[HSE06] monoclinic ZrO2 [P21/c], Ge on Zr's site next to N on O's site, in its lowest form at each charge (remark: its two charges lie on unlike sites or axes; it may have changed its form; not checked against measurements): ε(+1/-1) − E_VBM at -2% biaxial (001) strain = 2.233 eV
[HISS] cubic yttrium oxide [Ia-3], aluminum substituting for yttrium (Al_Y), Y site with 6 O ligands, mean bond length 2.28 Å, net spin moment 2 μB when the charge is +2 and 1 μB when it is +1 (remark: the host also self-traps holes; such values missed their lab check): vertical photoionization energy for hole emission from charge state +2 = 2.58 eV
[GGA-PBEsol] Zr at the coincidence interface of Mo(110) with β-Si3N4(0001), one solute atom per 1.05 nm², matched at 15:2 surface cells, rotated by 19.5°, Si3N4 strained by 3.6% and 1.5% (remark: not checked against measurements; an idealized interface, with no sites tried inside the Si3N4): impurity segregation energy from substitutional solution in bulk molybdenum, energetically most favourable site (negative if bound) = -1.57 eV
[G0W0@ωB97X-D3(BJ)//ωB97X-D3(BJ)] gaseous MnO2, name: manganese dioxide (remark: not checked against measurements): binding energy of occupied level 7 counted down from the HOMO, degenerate levels counted once = 14.1 eV, binding energy of occupied level 8 counted down from the HOMO, degenerate levels counted once = 14.3 eV, binding energy of occupied level 9 counted down from the HOMO, degenerate levels counted once = 14.6 eV, binding energy of occupied level 10 counted down from the HOMO, degenerate levels counted once = 15.6 eV, binding energy of occupied level 11 counted down from the HOMO, degenerate levels counted once = 28.3 eV, binding energy of occupied level 12 counted down from the HOMO, degenerate levels counted once = 29.0 eV
[r²SCAN] amorphous indium gallium zinc oxide with an atomic ratio of In:Ga:Zn = 5:1:6, O atom (neighbours Ga at 1.97 Å (which has 5 O), Zn at 2.01 Å (4 O), In at 2.19 Å (4 O), In at 2.27 Å (4 O); 2.77 Å from the defect) at an O vacancy with one H 3.5 Å away (charge 0; as H on metal; the missing O was bonded to 3 In; the metals nearest to the vacant site are In at 2.0 Å, In at 2.3 Å, In at 2.5 Å, In at 2.8 Å and Zn at 3.4 Å) (remark: not checked against measurements; a learned potential made the glass; it may ionize in a larger cell; this form is never the stable one in HSE06): isotropic ¹⁷O hyperfine constant a_iso = -56.8 MHz, smallest-magnitude principal component of the oxygen-17 hyperfine interaction = -45.2 MHz, intermediate-magnitude principal value of the ¹⁷O hyperfine tensor = -45.7 MHz, largest-magnitude principal component of the oxygen-17 hyperfine interaction = -79.5 MHz
[GGA-PBEsol] Cl diffusion along the coincidence-site-lattice interface between Rh(111) and β-Si3N4(0001), periodic interface cell with 25:3 surface cells, 30° between the lattices, Si3N4 strain 2% × 2% (remark: the same calculation in r2SCAN missed its lab check; an idealized interface): activation energy for migration of the Cl–vacancy pair on Rh sites along [-101] = 3.09 eV, activation energy for migration of the Cl–vacancy pair on Rh sites along [1-21] = 3.09 eV, Cl interstitial(cy) migration barrier along [-101] = 3.27 eV, Cl interstitial(cy) migration barrier along [1-21] = 3.27 eV
[ωB97M-V/SMD//B3LYP-D4 with no outer waters] aqueous [WO(C4H4O6)(OH)(H2O)], distorted square pyramidal, doublet, ligand bound by 1 alcohol O and 1 carboxyl O, protonated at alcohol O and carboxyl O; ligand, in any protonation state: L-tartrate: W–O Wiberg bond order to the ligand's alcohol group = 0.76, W–ligand Wiberg bond order (carboxyl O donor) = 0.53, W–O(oxo) WBI = 1.79, WBO(W–OH) = 0.79, tungsten–water Wiberg bond order (WBO) = 0.39
[RPBE + transition-state theory with a kT/h prefactor] a regular Si-Si bond near the interface of SiO2 on Si0.75Ge0.25(001) strained to Si, 1.6 Å into the Si0.75Ge0.25 from interface 1, total charge 0, reaction: Si-Si + H2S → Si-SH + H-Si (remark: one path at one site in one model; an end point may not be fully relaxed; more than one step, with one saddle converged; the products have a lower arrangement; not checked against measurements): log10 k_r (s⁻¹, ZPE-corrected, T = 125 °C) = 1.3, log10 k_r (s⁻¹, ZPE-corrected, T = 400 °C) = 6.3
[transition-state theory on HSE06-D3(BJ)//r2SCAN+rVV10 with a ωB97M-V cluster correction] β-Si3N4(10-10) with surface group densities of 4.5 nm⁻² for NH2 and 4.5 nm⁻² for NH, etch step (*N)3SiF + HCl(g) → (*N)2SiClF + *NH (HCl breaking the Si-N back bond), simulation cell of 1.32 nm² (remark: r2SCAN+rVV10 missed its lab check on barriers; a higher saddle may lie on the way): log10 of the reaction rate per free site in s⁻¹ from the gas phase at 1 Torr and 600 °C = -4.0
[PBEsol ΔSCF on HSE06 geometries] amorphous In3GaZn2O8 capped with amorphous HfO2, Zn atom (bonded to 5 O at 1.97 to 2.08 Å; bonded to the added O; 0.4 Å into the amorphous In3GaZn2O8 from the interface) at interstitial O (charge -2; 0.8 Å into the amorphous In3GaZn2O8 from the interface) in a stack (remark: atoms' shifts narrowly missed their lab check; one small model of the interface; includes a wider rearrangement of the stack): Zn 2p core-electron binding energy shift (ΔCEBE), zeroed at the interior average of the amorphous In3GaZn2O8 film without the defect = -0.53 eV, initial-state Zn 2p CLS vs. the mean line of the defect-free a-In3GaZn2O8 interior = -0.47 eV, Zn 2p final-state shift, referenced to the mean peak position in the interior of the pristine amorphous In3GaZn2O8 = -0.06 eV
[ωB97M-V with measured sublimation enthalpies] reaction 1/3 [CuI]3(g) + BH3(g) → Cu(s) + BH2I(g) + 1/2 H2(g) (remark: this method missed its lab check): ΔH_r at 298 K = -0.31 eV
[RPBE on rescaled r2SCAN geometries] trinickel silicide [Pm-3m], Cl_i diffusion (remark: not checked against measurements; the small cell strains the interstitial, raising its energy; the small cell strains the saddle, raising its energy; reaching this path from the most stable site may cost more): migration barrier for 3D diffusion without ZPE correction = 0.12 eV, 3D diffusion barrier with r2SCAN zero-point correction = 0.11 eV